Simulation summary

compound, case, theory, remark, result
"p(2×1)-O/Mo(110) (0.5 ML, threefold hollow)", "surface Mo atom (bonded to 2 O and 10 Mo, and to O of the adsorbate; 1.1 Å below the adsorbate-free surface's top heavy atom; one of 2 alike) beside intact adsorbed MoO2Cl2, θ = 0.89 nm⁻²", r2SCAN+rVV10, "partly dissociated, with a bond stretched by over 18%", distance from Mo to its nearest bonded O neighbour 2.02 angstrom; longest Mo–O bond length 2.06 angstrom; min. Mo-Mo bond distance 2.61 angstrom; longest Mo-Mo bond distance 3.18 angstrom; Mo–O bond length to the adsorbate 2.49 angstrom
α-cristobalite SiO2(101) slab with single (Q3) silanols at a coverage of 4.9 nm⁻², "Mo atom (in Cl2HMoO2; bonded to 2 O and 2 Cl, and to O of the surface) of the adsorbed product of the step O-MoOCl3* + H2O → O-MoOCl2(OH)* + HCl (earlier: MoOCl4 binds at O-H and loses Cl as HCl), θ = 0.61 nm⁻²", r2SCAN+rVV10, the product may have lower forms, distance from Mo to its nearest bonded O neighbour 1.65 angstrom; longest Mo–O bond length 1.83 angstrom; distance from Mo to its nearest bonded Cl neighbour 2.36 angstrom; longest Mo–Cl bond length 2.38 angstrom; interatomic distance of the Mo-O bond (adsorbate to substrate) 1.88 angstrom; z − z(top heavy atom of the adsorbate-free surface) 1.6 angstrom
clean (10-10) surface of AlN, "Mo atom (in ClMoO2; bonded to 2 O and Cl, and to 2 N of the surface) of reacted MoO2Cl2 (split into ClMoO2 (on Al and N) and Cl (on Al)), θ = 1.08 nm⁻²", r2SCAN+rVV10, other products may be lower, distance from Mo to its nearest bonded O neighbour 1.67 angstrom; longest Mo–O bond length 1.84 angstrom; d_Mo-Cl 2.71 angstrom; d_min(Mo_ads–N_surf) 1.84 angstrom; distance from Mo to the farthest surface N atom bonded to it 2.18 angstrom; z − z(top heavy atom of the adsorbate-free surface) 1.4 angstrom
clean (110) surface of tungsten, "Mo atom (bonded to 2 O and 2 Cl, and to 2 W of the surface) of intact adsorbed MoO2Cl2, θ = 0.88 nm⁻²", r2SCAN+rVV10, "partly dissociated, with a bond stretched by over 18%; at best metastable, as a reacted form is lower", distance from Mo to its nearest bonded O neighbour 2.02 angstrom; longest Mo–O bond length 2.11 angstrom; distance from Mo to its nearest bonded Cl neighbour 2.30 angstrom; longest Mo–Cl bond length 2.63 angstrom; d_min(Mo_ads–W_surf) 2.36 angstrom; distance from Mo to the farthest surface W atom bonded to it 2.70 angstrom
"HfO2(-111) (monoclinic, hydroxylated, 2.3 terminal OH nm⁻² + 2.3 bridging OH nm⁻²)", "Mo atom (in ClMoO2; bonded to 2 O and Cl, and to 2 O of the surface) of the adsorbed product of the step O-H* + MoO2Cl2 → O-MoO2Cl* + HCl, θ = 0.76 nm⁻²", r2SCAN+rVV10, the product may have lower forms, distance from Mo to its nearest bonded O neighbour 1.75 angstrom; longest Mo–O bond length 1.77 angstrom; d_Mo-Cl 2.27 angstrom; d_min(Mo_ads–O_surf) 1.78 angstrom; distance from Mo to the farthest surface O atom bonded to it 2.16 angstrom; z − z(top heavy atom of the adsorbate-free surface) 0.7 angstrom
clean (10-10) surface of GaN, "Mo atom (in Cl2MoO2; bonded to 2 O and 2 Cl, and to N of the surface) of reacted MoO2Cl2 (split into ClMoO2 (on Ga and N) and Cl (on Ga)), θ = 1.01 nm⁻²", r2SCAN+rVV10, other products may be lower, distance from Mo to its nearest bonded O neighbour 1.67 angstrom; longest Mo–O bond length 1.76 angstrom; distance from Mo to its nearest bonded Cl neighbour 2.26 angstrom; longest Mo–Cl bond length 2.89 angstrom; interatomic distance of the Mo-N bond (adsorbate to substrate) 1.95 angstrom; z − z(top heavy atom of the adsorbate-free surface) 1.9 angstrom
"zinc-blende ZnS(110), with one H2S for each top Zn, a third of them split into SH and H", "Mo atom (in ClMoO2; bonded to 2 O and Cl, and to S of the surface) of the adsorbed product of the step S-H* + MoO2Cl2 → S-MoO2Cl* + HCl, θ = 0.82 nm⁻²", r2SCAN+rVV10, "the surface is metastable, as it has a lower form; the product may have lower forms", distance from Mo to its nearest bonded O neighbour 1.68 angstrom; longest Mo–O bond length 1.71 angstrom; d_Mo-Cl 2.27 angstrom; interatomic distance of the Mo-S bond (adsorbate to substrate) 2.25 angstrom; z − z(top heavy atom of the adsorbate-free surface) 1.5 angstrom